First-principles data

transition state of the gas-phase protolysis TaH2Cp2I + HI → TaHCp2I2 + H2, reaction path with 2S+1 = 1 by ωB97X-D3(BJ) -> Ta-H distance (breaking bond) 2.82 Å, MBO of the breaking Ta–H bond 0.11, H-I distance (breaking bond) 2.70 Å, MBO of the breaking H–I bond 0.07, d(Ta–I) of the forming bond 4.50 Å, Mayer bond order between the bond-forming Ta and I atoms 0.07
gas-phase protolysis TaH3Cp2 + CH3SH → TaH2(CH3S)Cp2 + H2 by ωB97X-D3(BJ) -> reacting Ta-H bond length in reactant 1 1.77 Å, MBO of the reacting Ta–H bond in reactant 1 0.92, first reactant's Hirshfeld charge on tantalum 0.25 e, length of the reacting H–S bond in the second reactant 1.34 Å, MBO of the reacting H–S bond in reactant 2 0.98